DFT results

reaction Si₂H₆* → 2 SiH₃* on Si-terminated NbSi₂(10-12) precovered with 3.9 N(CH₃)₂ per nm², in-plane cell area 1.53 nm² by RPBE//rev-vdW-DF2 (remark: not checked against measurements; the layer rearranges into a higher form than its reference, and a lower one may exist; an adsorbed state may be short-lived) → ΔE of reaction with adsorbates at infinite separation -0.26 eV
Al(N(CH3)2)2(acac) adsorbed on Al/Cu-terminated η2-CuAl(001) (axes b < c < a), acac: acetylacetonate by detailed balance with unit sticking on optB88-vdW//rev-vdW-DF2 (remark: the same calculation in rev-vdW-DF2 missed its lab check on binding energies) → lg(k_des/s⁻¹) at T = 200 °C -14.3, lg(k_des/s⁻¹) at T = 300 °C -8.0, lg(k_des/s⁻¹) at T = 400 °C -3.6
AlAs (F-43m) with Ge on 6.25% of the As sites (1.4×10²¹ cm⁻³), periodic array of neutral dopants, at the undoped r2SCAN lattice, no spin-orbit coupling by r2SCAN meta-GGA (remark: the same calculation in HSE06 missed its lab check; the mass is rough, as the band is strongly mixed) → hole optical effective mass 0.556 m_0, bare free-carrier plasmon energy 1.84 eV
A-type La₂O₃, C at the O position (C_O), charge 0, spin 1, on the O site with 6 La at a mean 2.73 Å, about C2h symmetry, nucleus: O with 4 La at 2.34 to 2.44 Å, 5.08 Å from the atom with the most spin, mean of 2 alike by r²SCAN on HSE06 geometries (remark: in a test radical the isotropic part was over 25% off the all-electron value) → Fermi contact hyperfine coupling a_iso of ¹⁷O -1.43 MHz, ¹⁷O dipolar hyperfine coupling T (A∥ = a_iso + 2T) -0.61 MHz
α-cristobalite SiO₂(101) with a single-silanol surface concentration of 4.9 × 10¹⁴ cm⁻², reaction O-GeH3* + H2O → O-GeH2(OH)* + H2 (co-reactant's ligand exchange; following O-H* + Ge2H6 → O-GeH3* + GeH4; the grafted Ge is bonded to one O of the surface; GeH3 = germyl), in-plane supercell area of 1.63 nm² by r²SCAN+rVV10 → vacuum-referenced highest occupied level of the reacted slab once any volatile product has desorbed -7.86 eV, E_LUMO of the reacted slab vs. vacuum (any gas-phase product removed) -1.43 eV, shift in the cell's dipole toward the vacuum after the step and purge of any gaseous product, referenced to the pre-step surface -0.05 e Å
alpha-Al₂O₃, Ta at an interstitial site (Taᵢ), charge -1, spin 1, about C1 symmetry, nucleus: Ta with 5 O at 2.14 to 2.23 Å and 2 Al at 2.34 Å, part of the defect and with the most spin by PBEsol on HSE06 geometries (remark: this charge is never the stable one; the ground state is unsure) → Voronoi atomic spin population ρ 1.149 electrons
the reaction TaCp(CO)2* → Ta(CO)2* + (Cp)* on N-terminated ε-TaN(10-11) by optB88-vdW//rev-vdW-DF2 (remark: the same calculation in rev-vdW-DF2 missed its lab check; a pose with a barely broken bond is lower; a much lower path may exist) → intrinsic activation energy of the surface step, from the adsorbed reactant 1.08 eV
reaction Ir(EtCp)(CO)2* → Ir(cyclo[C(CHCH3)CHCHCHCH])(CO)2* + H* on Ir(111) precovered with 5.6 CO per nm², in-plane cell area 1.61 nm² by RPBE//rev-vdW-DF2 (remark: it binds differently on the clean surface) → coverage-induced shift of the transition-state energy from its clean-surface value, both relative to the gas phase 2.23 eV
amorphous In-Ga-Zn oxide (In:Ga:Zn = 3:1:1), O atom (neighbours In at 2.09 Å (which has 4 O), In at 2.10 Å (5 O), Ga at 2.10 Å (5 O), In at 2.15 Å (6 O); 2.67 Å from the defect) at an O vacancy with one H 2.2 Å away (charge -1; as H on metal; the missing O was bonded to 4 In; the metals nearest to the vacant site are In at 1.8 Å, In at 2.0 Å, In at 2.4 Å, In at 2.6 Å and In at 3.7 Å) by r2SCAN meta-GGA (remark: not checked against measurements; a learned potential made the glass; it may ionize in a larger cell; metals trap two of the electrons, and in HSE06 such forms are almost never as stable as charge +1; without the cell's charged background, about 0.2 eV higher per unit of positive charge; with the core hole its sign may differ) → initial-state O 1s core-level shift (CLS) from the mean O binding energy in the defect-free film -0.22 eV, initial-state ΔBE(O 1s) vs. the same atom without the defect -0.37 eV
bare (10-10) surface of wurtzite ZnO, etch step (*Cl)2(*O)2(*OH)Zn → the surface without it + ZnCl2(g) (ZnCl2 leaving; once the site has reacted with 2 HCl), simulation cell of 1.34 nm² by rev-vdW-DF2//r²SCAN+rVV10 (remark: not checked against measurements; a higher saddle may lie on the way; the products lie above the transition state; the saddle covers only part of the step; the saddle may be that of another motion) → activation energy 1.05 eV, overall activation energy (maximum energy rise from any state to any later state, desorption included) 2.77 eV
isolated Na adatom on fully H-terminated diamond(111), one H per top C atom by transition-state theory on HSE06//r²SCAN+rVV10 (remark: the same calculation in r2SCAN+rVV10 missed its lab check on barriers; a barrier under about 0.01 eV isn't resolved; the prefactor is assumed, and may be tenfold off; only a scale, as the barrier is under 3 kT) → hopping rate per path in the easiest direction at 25 °C 5.1e+12 s⁻¹, hopping rate per path in the easiest direction at 100 °C 6.7e+12 s⁻¹, hopping rate per path in the easiest direction at 250 °C 9.8e+12 s⁻¹, hopping rate per path in the easiest direction at 400 °C 1.3e+13 s⁻¹
V_O + H near the HfO₂/Ge(001) interface, depth 0.4 Å into a-HfO₂ above interface 1, the upper Ge(001) face by HISS (remark: one site in one model; shallow levels aren't counted; the passivant doesn't stay bonded at the defect; includes a wider rearrangement of the stack) → most stable defect charge state with the Fermi energy at the top of the germanium valence band 3 e, stable charge state with the Fermi level at the conduction band minimum of Ge 1 e
a free-standing (110) film of 4 cation layers cut from rutile (P42/mnm) GeO2, 2×1 cell, with 1 × (O replaced by 2 F) on each face per 36 Å² cell by PBEsol on r²SCAN+rVV10 geometries (remark: not checked against measurements) → surface energy (mean of both faces, relative to the crystal and free HF and H2O at 0 K) 0.39 J/m^2, relative energy with respect to bulk rutile (P42/mnm) and isolated HF and H₂O molecules at 0 K 109.3 meV per cation, energy of the exchange reaction between the bare film and HF, evolving H₂O, per O replaced by 2 F (negative if exothermic) -1.359 eV, abs. face-to-face vacuum-level offset 0.00 eV
amorphous In-Zn oxide (In:Zn = 1:2), O atom (bonded to 2 In and 2 Zn at 1.95 to 2.25 Å), defect-free, quenched sample 3 by r2SCAN meta-GGA (remark: such values missed their lab check; a learned potential made the glass) → ¹⁷O quadrupolar coupling constant C_Q -1.70 MHz, quadrupolar asymmetry 0.82
a shorted capacitor of polar (Pca21) ZrO2 (111) between Au(111) electrodes, 6 cation planes thick, fcc Au strained to fit the film, abrupt single-domain model, polarization counted from cubic fluorite, planes counted from the interface that the polarization points away from by r²SCAN+rVV10 (remark: not checked against measurements; the electrode is strained by up to 6.8%; an electrode reconstructed) → average cation charge from Bader analysis in cation layer 1 2.66 e, average cation charge from Bader analysis in cation layer 2 2.69 e, average cation charge from Bader analysis in cation layer 3 2.69 e, average cation charge from Bader analysis in cation layer 4 2.69 e, average cation charge from Bader analysis in cation layer 5 2.69 e, average cation charge from Bader analysis in cation layer 6 2.63 e
freestanding (011)-oriented Hf₀.₅Zr₀.₅O₂ thin film 8 cation layers thick, cut from the ferroelectric orthorhombic Pca2_1 phase, polar axis along c, alternating Hf and Zr planes, 3 H₂O adsorbed on each surface and 1 H⁺ transferred from the positive to the negative surface per 37 Å² cell by PBEsol on r²SCAN+rVV10 geometries (remark: not checked against measurements; the bare film is only metastable) → reaction energy ΔE_rxn for H₂O uptake (per cell, bare-film reference, negative if downhill) -8.902 eV